Compound, Symmetry, System, Theory, Remark, Result
BaPtAl6, "P4/mmm, No. 123", -, WC, -, density of states N(E) averaged over approximately E_F ± 0.4 eV 0.291 states/eV per atom
IrPd2Zn5, "I4/mmm, No. 139", -, r2SCAN, -, density of states N(E) averaged over approximately E_F ± 0.4 eV 0.279 states/eV per atom
Mg5In2Ga, C2/m, "neutral Mg vacancy (next to 4 Ga and 8 Mg), 32-atom cell", r2SCAN, -, density of states N(E) averaged over approximately E_F ± 0.4 eV 0.353 states/eV per atom
LaY4Se5, "R-3m, No. 166", -, BLYP, -, density of states N(E) averaged over approximately E_F ± 0.4 eV 0.541 states/eV per atom
Y2Pt3CuGe4, "P-4m2, No. 115", "neutral antisite yttrium on the platinum sublattice (Y_{Pt}) (5-fold site), simulation box of 30 atoms", BEEF-vdW, -, density of states N(E) averaged over approximately E_F ± 0.4 eV 0.406 states/eV per atom
CrFePd3Pt3, "Amm2, No. 38", -, MS-PBEl, -, density of states N(E) averaged over approximately E_F ± 0.4 eV 0.939 states/eV per atom; electron spin polarization in an energy window around E_F 19.71 %; maximum atom-resolved spin moment 3.500 μB
Ga4N2AsSb, "P-4m2, No. 115", -, LDA, doubtful, density of states N(E) averaged over approximately E_F ± 0.4 eV 0.193 states/eV per atom
Ag2Rh2Pt5, "Imm2, No. 44", -, r2SCAN, -, "density of states N(E) averaged over approximately E_F ± 0.4 eV 1.386 states/eV per atom; Hill shear modulus 71.02 GPa; E_Hill 192.3 GPa; E_mix (ref. Rh4Pt5 and Ag4Pt5, both I4/mmm) 83.45 meV atom⁻¹; Poisson's ratio ν_H in the Hill approximation 0.354; longitudinal acoustic velocity (polycrystalline average) 4.320 km/s"
Y8Sn5Bi, "I-4, No. 82", "neutral yttrium vacancy defect (Vac_{Y}) (site 1 of 2), simulation box of 28 atoms", HISS, -, density of states N(E) averaged over approximately E_F ± 0.4 eV 0.217 states/eV per atom
CrPt4Ni3, "C2/m, No. 12", "substitutional lithium impurity at the nickel site (Li_{Ni}) (next to 4 Ni and 8 Pt), 1 out of 12", HSE06, doubtful: the cell isn't fully relaxed, density of states N(E) averaged over approximately E_F ± 0.4 eV 0.303 states/eV per atom; electron spin polarization in an energy window around E_F -12.73 %; total spin moment per cell 30.14 μB; maximum atom-resolved spin moment 3.221 μB
LaMnSiN, "P4/nmm, No. 129", "neutral boron interstitial (B_{i}), simulation box of 32 atoms", r2SCAN, -, density of states N(E) averaged over approximately E_F ± 0.4 eV 0.382 states/eV per atom; electron spin polarization in an energy window around E_F -23.14 %; total spin moment per cell 15.19 μB; maximum atom-resolved spin moment 2.369 μB
Ti5InBi2, "C2/c, No. 15", "neutral antisite indium on the bismuth sublattice (In_{Bi}), simulation box of 32 atoms", r2SCAN+SOC, -, density of states N(E) averaged over approximately E_F ± 0.4 eV 0.930 states/eV per atom
Ba2Zn4Ga3Ge, "C222, No. 21", "neutral antisite germanium on the gallium sublattice (Ge_{Ga}) (5-fold site), simulation box of 30 atoms", LDA, -, density of states N(E) averaged over approximately E_F ± 0.4 eV 0.406 states/eV per atom
Ni5Cu3In4, "P3m1, No. 156", "substitutional platinum impurity at the copper site (Pt_{Cu}) (next to 5 In and 9 Ni), 1 out of 9", r2SCAN+rVV10, -, density of states N(E) averaged over approximately E_F ± 0.4 eV 0.537 states/eV per atom
Ag4Si, "Cc, No. 9", "substitutional aluminum impurity at the silicon site (Al_{Si}), 1 out of 6", BEEF-vdW, -, density of states N(E) averaged over approximately E_F ± 0.4 eV 0.226 states/eV per atom
InBi, "P4/nmm, No. 129", "substitutional rhenium impurity at the indium site (Re_{In}), 6.25% Re-doped", PBEsol, -, density of states N(E) averaged over approximately E_F ± 0.4 eV 0.470 states/eV per atom
Ba3Li2ZnCd3Ga6, "C2, No. 5", -, SOGGA11, -, density of states N(E) averaged over approximately E_F ± 0.4 eV 0.537 states/eV per atom
Zr2Si, "I4/mcm, No. 140", "substitutional zinc impurity at the zirconium site (Zn_{Zr}), 1 out of 16", r2SCAN, -, density of states N(E) averaged over approximately E_F ± 0.4 eV 0.596 states/eV per atom
Nb2Pt9Al, "P4/mmm, No. 123", "substitutional gold impurity at the platinum site (Au_{Pt}) (site 3 of 4), 1 out of 18", r2SCAN, -, density of states N(E) averaged over approximately E_F ± 0.4 eV 0.743 states/eV per atom
Ti2MoSb, "P4/mmm, No. 123", "substitutional zirconium impurity at the titanium site (Zr_{Ti}), 1 out of 16", r2SCAN+D3(BJ)-ATM+SOC, -, density of states N(E) averaged over approximately E_F ± 0.4 eV 0.651 states/eV per atom
Hf2NbC3, "P-3m1, No. 164", "substitutional tantalum impurity at the hafnium site (Ta_{Hf}), 1 out of 8", r2SCAN+rVV10, -, density of states N(E) averaged over approximately E_F ± 0.4 eV 0.236 states/eV per atom
W3O8, P2/c, "Ta substituting for W (site 1 of 2), 8.33% Ta", r2SCAN, "doubtful: the average over energy may be far from the value at the Fermi level itself, and can even change the other way", density of states N(E) averaged over approximately E_F ± 0.4 eV 0.373 states/eV per atom
Ti2RuPt5, "Pbam, No. 55", "neutral platinum vacancy defect (Vac_{Pt}) (site 3 of 3), simulation box of 32 atoms", BEEF-vdW, -, density of states N(E) averaged over approximately E_F ± 0.4 eV 0.577 states/eV per atom
Ti2W2AlC3, "P63mc, No. 186", "substitutional tantalum impurity at the titanium site (Ta_{Ti}) (6-fold site), 25% Ta-doped", AM05, -, density of states N(E) averaged over approximately E_F ± 0.4 eV 0.339 states/eV per atom